First-principles data

compound & space group & system & theory & remark & result & experimental value \\
\hline
As$_{16}$Be$_{8}$Sn$_{7}$V & I-4, No. 82 & - & DFT (r2SCAN) & - & largest atom-resolved magnetic moment 1.31 μ_B; saturation magnetisation μ_0M_s 0.00 T & - \\
W24Mo7Ge & Fm-3m & - & DFT (r2SCAN) & - & magnetization M 0.00 Bohr magnetons per atom & - \\
murdochite-type Ni6MnO8 & Fm-3m & - & r²SCAN+U+rVV10 & - & incompressibility 190 GPa & - \\
As$_{2}$Bi$_{4}$S$_{3}$ & P-3m1, No. 164 & elements: As and S & HSE06+D3 & - & formation energy E$_{f}$ of the most favorable As–S swap defect -0.05 eV & - \\
As$_{4}$MnRu & P2$_{1}$2$_{1}$2, No. 18 & - & DFT (r2SCAN) & - & E$_{f}$ -0.35 eV atom⁻¹ & - \\
Ga$_{4}$Ni$_{3}$Rh & R3, No. 146 & - & DFT (r2SCAN) & - & incompressibility 170 GPa & - \\
B$_{2}$MgNi$_{3}$ & P6$_{4}$22, No. 181 & - & DFT (r2SCAN) & - & elongation of the Wulff shape 1.17; Wulff shape flatness 1; area fraction of the dominant facet family in the Wulff shape 40 %; average surface energy γ$_{avg}$ of the Wulff particle 2.253 J m⁻²; E$_{f}$ of a 5 nm nanoparticle -0.220 eV atom⁻¹; sphericity (Wulff construction) 0.96 & - \\
Ca$_{3}$O$_{32}$PdV$_{12}$ & P-1, No. 2 & - & hybrid DFT (HSE06) & - & crystallographic density D$_{x}$ 3.50 g/cc; ΔE vs. competing phases 33 meV per atom & - \\
In$_{3}$PS$_{3}$ & Pmn2$_{1}$, No. 31 & (001) facet & r²SCAN+rVV10 & - & surface energy per unit area 0.65 J m⁻² & - \\
MgNa$_{2}$SnTe$_{4}$ & I-42m, No. 121 & - & r²SCAN+rVV10 & - & volume 30.6 Å3/atom & - \\
O$_{16}$PtZn$_{15}$ & Cm, No. 8 & - & DFT (PBEsol) & - & incompressibility 140 GPa & - \\
N$_{4}$TiY$_{4}$ & I4/m, No. 87 & - & DFT (r2SCAN) & - & volume 15.2 Å3/atom & - \\
Ba$_{2}$LaO$_{6}$Sb & R-3, No. 148 & - & hybrid DFT (HSE06) & - & theoretical VBM–CBM gap 5.94 eV & - \\
CuAlGeTe4 & I-4 & - & hybrid DFT (HSE06) & - & theoretical direct gap E$_{g}$^dir 1.32 eV; theoretical fundamental gap including spin–orbit effects 0.52 eV & - \\
rock-salt AsIn & - & (100) facet & r²SCAN+rVV10 & - & surface energy per unit area 0.59 J m⁻² & AsIn (F-43m): surface energy = 0.43 J/m² (single crystal, (110) face, indentation) \\
GaSiTe & R-3m, No. 166 & - & hybrid DFT (HSE06) & - & theoretical direct gap E$_{g}$^dir 1.72 eV; theoretical fundamental gap including spin–orbit effects 1.29 eV & - \\
Co$_{2}$Ni$_{3}$Th & Cmmm, No. 65 & (010) facet & DFT (r2SCAN) & - & r2SCAN-calculated carbon adsorption energy ΔE_C 1.583 eV; r²SCAN adsorption energy of CH$_{3}$ -0.30 eV; difference in adsorption energy (C minus CH$_{3}$) at the r2SCAN level 1.89 eV & - \\
O$_{4}$Pr$_{2}$Pt & Cmce, No. 64 & - & DFT (r2SCAN) & - & crystallographic density D$_{x}$ 8.59 g/cc; ΔE vs. competing phases 10 meV per atom & - \\
CaIr$_{2}$Ta$_{2}$ & I4/mmm, No. 139 & (001) facet & DFT (r2SCAN) & on (001), next to Ir & r²SCAN barrier height ΔE‡ for dissociating adsorbed CH$_{4}$ 1.02 eV; r2SCAN activation energy for CH$_{4}$ dissociation from the gas phase 0.861 eV; r2SCAN transition-state energy for CH$_{4}$ dissociation 0.86 eV & - \\
LaLiO$_{2}$ & P2$_{1}$/c, No. 14 & (10-1) facet & DFT (r2SCAN) & - & surface energy per unit area 0.96 J m⁻² & - \\
Zr2AlGe & P21/m & (10-1) surface & DFT (r2SCAN) & on (10−1), with the saddle 0.12 eV below the gas & r2SCAN activation energy for H$_{2}$ dissociation from the gas phase 0 eV & - \\
dolomite-type B$_{2}$O$_{6}$SnSr & - & - & hybrid DFT (HSE06) & - & HSE06 conduction-band complexity factor 1; HSE06 conduction-band effective mass in the light-mass direction 0.54 m0; HSE06 electron effective mass along the heaviest direction 1.12 m0; smallest HSE06-calculated vertical energy difference between the electron band and the next band near the CB edge 2.6 eV; assured HSE06 conduction-band complexity factor 1; assured conduction-band density of states effective mass at the HSE06 level 0.67 m0 & - \\
ScGa3(NO2)4(NO3)16 & I-4 & (101) surface & r²SCAN+rVV10 & may be polar & surface energy per unit area 0.26 J m⁻² & - \\
In$_{3}$Mg & Pm-3m, No. 221 & - & DFT (r2SCAN) & - & incompressibility 46 GPa & - \\
Sc3Mg2Pd3 & P63/mcm & - & DFT (r2SCAN) & - & crystallographic density D$_{x}$ 5.57 g/cc; ΔE vs. competing phases -1 meV per atom; cohesive energy 4.17 eV atom⁻¹; DOS at the Fermi level 0.84 per eV per atom & - \\
Pb$_{3}$Si & P-4m2, No. 115 & - & r²SCAN+rVV10 & - & volume 35.0 Å3/atom & - \\
HgIn$_{4}$Te$_{3}$ & P-43m, No. 215 & neutral In monovacancy (V$_\text{In}$), indium chemical potential at its upper limit & r²SCAN+rVV10 & - & formation energy 0.62 eV & - \\
Cu$_{47}$NiSn$_{16}$ & Cm, No. 8 & - & DFT (r2SCAN) & - & magnetization M 0.00 Bohr magnetons per atom & - \\
PdSb$_{2}$U & P4/nmm, No. 129 & - & r²SCAN+rVV10 & - & magnetization M 0.00 Bohr magnetons per atom & - \\
4H-SrMnO3 & P63/mmc & - & r²SCAN+U+rVV10 & - & crystallographic density D$_{x}$ 5.49 g/cc; ΔE vs. competing phases -41 meV per atom & - \\
CaF$_{10}$Ti$_{2}$ & P2$_{1}$/m, No. 11 & - & PBE0 & - & theoretical direct gap E$_{g}$^dir 7.33 eV; crystallographic density D$_{x}$ 2.63 g/cc & - \\
KSbTe$_{2}$ & R-3m, No. 166 & (10-14) facet & DFT (r2SCAN) & - & ionization potential 4.49 eV & - \\